Simulation summary

| compound | symmetry | system | method | workfunction [eV] |
|---|---|---|---|---|
| Ba2Nb5O9 | P4/mmm | (100) face, Ba2NbO4 termination above Nb4O5 | r2SCAN meta-GGA | 1.2 |